With DFT (PBEsol), we obtain for the (11-20) surface of CoPtCu in P3m1 (4.0 Å film) a γ_surf of 2.24 J/m².
Calculations on the (001) TiSi2-type TiGe2 surface (11.0 Å film) with PET-OMat-S (machine-learned potential) yield a γ_surf of 1.33 J/m².